DFT results

formula; symmetry; method; result
triclinic Ag3Zn2Al2 intermetallic; P-1; DFT (r2SCAN); volume 15.9 Å³ per atom
YMgZn5; Pnma; DFT (r2SCAN); resistivity times mean free path along worst axis 23.8 ×10⁻¹⁶ Ω m²